DFT results

Formula	System	Functional	Remark	Core-level Ga 2p3/2 binding-energy shift (relative to the substrate's own line) [eV]
clean (010) surface of β-Ga$_{2}$O$_{3}$	surface Ga atom (bonded to 3 O, and to O of the adsorbate; 0.1 Å below the adsorbate-free surface's top heavy atom) beside intact adsorbed iPrOH, coverage 0.73 per nm²	PBEsol ΔSCF on r2SCAN+rVV10 geometries	its lab check passed, but had no case like this; the surface is metastable, as it has a lower form	-0.11